## α-quartz SiO2(0001), 9.7 geminal silanols/nm², after OH → F exchange of 6.3 per nm², one impact of a neutral 50 eV Ar atom, along the surface normal, projectile path 0.42 Å from F at the top and 1.70 Å from H 0.1 Å down from the top, 0 K slab, depths from the highest atom of the host, negative above it
r2SCAN molecular dynamics results
remark: the total energy wasn't well conserved; one trajectory, not a mean
instantaneous slab kinetic energy (t = 29.4 fs): 31.55 eV
instantaneous slab kinetic energy (t = 39.9 fs): 26.09 eV
instantaneous slab kinetic energy (t = 95.5 fs): 17.23 eV
instantaneous slab kinetic energy (t = 131.1 fs): 13.31 eV
instantaneous slab kinetic energy (t = 157.7 fs): 16.26 eV
instantaneous slab kinetic energy (t = 210.6 fs): 14.84 eV